{"formula": "GaBiO3", "sg": "No. 8", "xc": "r2SCAN+rVV10", "theoretical density [g/cc]": 8.46, "signed distance to the hull of all other phases (positive above) [meV atom⁻¹]": 16, "E_coh [eV atom⁻¹]": 4.53}